Calculated properties

* AuK2Sb (space group Cmcm, No. 63), neutral V_Sb defect, 32-atom supercell, referenced to the pure elements: PBEsol (remark: doubtful) formation energy 2.5 eV
* CoIr2Mn (space group P4/mmm, No. 123), neutral V_Co defect, 32-atom supercell, referenced to the pure elements: r2SCAN formation energy 1.7 eV